Computed values

In experiments on InN (P63mc), the band gap is 0.69 eV. wurtzite InN (P63mc) was studied in HSE06 hybrid DFT, where its theoretical energy band gap equals 0.7 eV.